DFT results

formula & space group & system & method & work function [eV] & experimental value \\
\hline
orthorhombic titanium iridium oxide (TiIrO₄) & Cmmm & (100) face, 9.6 Å thick film & GGA-PBEsol & 5.93 & - \\
metallic lithium (Li) & - & film with its surfaces parallel to the (112̄0) planes, roughly 8 Å in thickness, outermost Li sites occupied by Ag & GGA-PBE & 4.08 & - \\
CaSi & - & (001) film, about 8 Å thick, with Ba for the outermost Ca & GGA-PBEsol & 2.14 & - \\
MnP-type nickel monosilicide(100) surface & - & 5.1 Å thick film & GGA-PBE & 4.87 & NiSi (Pnma): work function = 4.84 eV \\